## C8H5CoKO5 in C2/c
r2SCAN+rVV10 results
nearest neighbours (H–O): 0.96 Å
nearest neighbours (H–C): 1.08 Å
nearest neighbours (C–O): 1.26 Å
nearest neighbours (C–C): 1.39 Å
nearest neighbours (Co–O): 1.96 Å
nearest neighbours (K–O): 2.64 Å